Computed values

With HISS, we obtain for the (010) surface plane of σ-nickel diphosphate (P21/c) (4.9 Å film) (remark: not the ground state) a net spin moment of 0.36 μ_B/atom.

With PBEsol, we obtain for the (11-20) surface of NbCrGaC (P63mc) (7.5 Å film) a net spin moment of 0.17 μ_B/atom.

With SCAN, we obtain for MnLi2Br2Cl2 (Pmm2) a net spin moment of 0.71 μ_B/atom.

Calculations on SmLiTe2 (R-3m) with v2-sregTM yield a net spin moment of 1.27 μ_B/atom.

Calculations on Mn2Pt5Zn (Pbam) with PBEsol yield a net spin moment of 1.06 μ_B/atom.

With HISS, we obtain for the (001) surface of Co8Au (I4/mmm) (3.5 Å film) (remark: doubtful: the cells may be in different spin or electronic states, so their differences needn't come from the stated change) a net spin moment of 1.83 μ_B/atom.

Calculations on Sc4AgCu (P4/mmm) with vdW-DF-cx yield a net spin moment of 0.00 μ_B/atom.

Calculations on Ni3Pt (R-3m) with r2SCAN+rVV10 yield a net spin moment of 0.72 μ_B/atom. Experiment gives Ni0.75Pt0.25 (alloy) a saturation moment per atom of 0.44 μB.